DFT results

ScHf4TaGe4 in P4/m / r2SCAN / magnetization M 0.07 μB per atom
Pd3Bi in Pmma / r²SCAN+rVV10 / magnetization M 0.00 μB per atom
Sr2As2O7 in P-1 / r2SCAN / magnetization M 0.00 μB per atom
YCoGa5 in P4/mmm / r2SCAN / magnetization M 0.00 μB per atom